{"compound": "H-covered 4H-SiC(0001) with bilayer steps, apart from the reacting sites", "system": "reaction BH3(g) → BH2* + H* (dissociative adsorption; BH2 goes to the C atom and H to the Si atom) at an atom of a step's edge and a top atom bonded to it (bare C and bare Si), surface cell area 2.62 nm²", "method": "r2SCAN+rVV10", "remark": "the adsorbed state is at another site", "zero-point vibrational energy (ZPVE) correction to the adsorption energy of the reactant before it reacts [eV]": 0.12}
{"compound": "fluorinated monoclinic ZrO2(-111), with 18.0 F per nm²", "system": "reaction ZrH2* + F* + H2(g) → ZrH3* + HF(g) at a top Zr atom (originally bonded to already come out onto the surface, 6.4 Å from its site, and has 6 F), in a rebuilt form of the surface, 1.33 nm² cell", "method": "r2SCAN+rVV10", "remark": "not checked against measurements; includes a rearrangement of the surface; the surface has many rebuilt forms, and lower ones may exist; the surface is metastable, as it has a lower form", "reaction energy for uptake of the ligand [eV]": 1.79}
{"compound": "two-atom system of uncharged Fe and Ru in free space", "system": "lowest-energy electronic solution found", "method": "scalar-relativistic r2SCAN", "HOMO eigenvalue at an interatomic distance of 0.6 Å [eV]": -3.79, "HOMO eigenvalue at an interatomic distance of 0.7 Å [eV]": -4.29, "HOMO eigenvalue at an interatomic distance of 0.8 Å [eV]": -4.37, "HOMO eigenvalue at an interatomic distance of 0.9 Å [eV]": -4.46, "HOMO eigenvalue at an interatomic distance of 1 Å [eV]": -3.59, "HOMO eigenvalue at an interatomic distance of 1.1 Å [eV]": -3.50}
{"compound": "pristine Ru(0001)", "system": "reaction Ru(EtCp)(dmpd) → C14H19Ru* + H* (by C-H scission; Ru(EtCp)(dmpd) = (2,4-dimethylpentadienyl)(ethylcyclopentadienyl)ruthenium) at a full inhibitor layer of trimethoxy(propyl)silane (bound by Si(nPr)(OMe)3 → SiC6H15O3* + ½ H2; 1.9 per nm²), less one molecule per cell,, 1.57 nm² surface unit cell, gas-phase pressure of 10 Pa", "method": "transition-state theory on optB88-vdW//r2SCAN+rVV10", "remark": "not checked against measurements; with estimated vibrations", "Arrhenius activation energy at 250 °C, relative to the adsorbed state [eV]": 0.24, "decadic logarithm of the rate coefficient in s⁻¹ for reaction out of the adsorbed state at 250 °C": 10.8, "log10 of the reverse rate constant in s⁻¹ at 250 °C": 7.4, "log10 of the reaction probability at 250 °C": 0.0}
{"compound": "silicon (Si)", "system": "C–F defect pair (C_Si–F_i), net charge +1, C1 with pseudo-Cs symmetry", "method": "r2SCAN", "⟨d(F–Si)⟩ (defect F, 2 neighbors, 64-site cell, 1 k-point) [Å]": 1.761, "⟨d(C–Si)⟩ (defect C, 2 neighbors, 64-site cell, 1 k-point) [Å]": 1.969, "total spin moment m_spin [Bohr magnetons]": 0}
{"compound": "AbA-BaB-stacked bilayer of Janus H-MoSTe (S-Mo-Te, bottom to top) on MoSe2", "system": "sites labeled bottom to top, uppercase for anions and lowercase for cations, strained to the same lattice parameter", "method": "rev-vdW-DF2 with spin-orbit coupling", "remark": "not checked against measurements", "VBM at Γ relative to the vacuum level above [eV]": -3.929, "layer 1 contribution to the VBM (layers counted from the bottom) [%]": 57, "layer 2 contribution to the VBM (layers counted from the bottom) [%]": 43, "energy of the conduction band bottom at 0.56 of the Γ-to-K line with the top-side vacuum level set to zero [eV]": -3.528, "CBM weight on layer 1 from the bottom [%]": 3, "CBM weight on layer 2 from the bottom [%]": 97}
{"compound": "4-layer stack of GaSe in AbbA BccB CaaC AbbA stacking", "system": "sites labeled bottom to top, uppercase for anions and lowercase for cations", "method": "rev-vdW-DF2", "remark": "not checked against measurements", "interlayer distance between the facing atomic planes of layers 1 and 2 from the bottom [Å]": 3.212, "interlayer distance between the facing atomic planes of layers 2 and 3 from the bottom [Å]": 3.209, "interlayer distance between the facing atomic planes of layers 3 and 4 from the bottom [Å]": 3.212}
{"compound": "amorphous In-Ga-Zn oxide (In:Ga:Zn = 2:1:1)", "system": "O atom (bonded to 3 In and 1 Zn; to 3 In without the defect; 3.58 Å from the defect) at an O vacancy (charge 0; the missing O was bonded to 3 In and 1 Ga; nearest metals In at 1.5 Å, In at 1.9 Å, Ga at 2.4 Å, In at 2.8 Å and Zn at 3.2 Å)", "method": "r2SCAN", "remark": "not checked against measurements; a learned potential made the glass; includes a lasting rearrangement of the glass; with the core hole its sign may differ", "initial-state contribution to the O 1s binding energy shift from the average over O atoms in the defect-free film [eV]": 0.16, "O 1s binding energy shift without final-state effects, relative to the same atom in the absence of the defect [eV]": 0.52}